First-principles data

Formula  System  Method  Remark  Infrared intensity I$_⊥$ (per cell, field perpendicular to the surface plane) [km/mol]
(101)-oriented alpha-cristobalite SiO$_2$ with 4.9 Q3 Si-OH surface sites per nm²  band of the O-H stretch of OH bonded to Mo (one mode per cell) at the reacting site after the step O-MoCl3(OH)* + H2O → O-MoCl2(OH)2* + HCl (earlier: MoCl5 binds at O-H and loses Cl as HCl, then H2O replaces the grafted group's Cl with OH, releasing HCl), 1.6 nm² supercell  rev-vdW-DF2  not checked against measurements; the product may have lower forms  1.1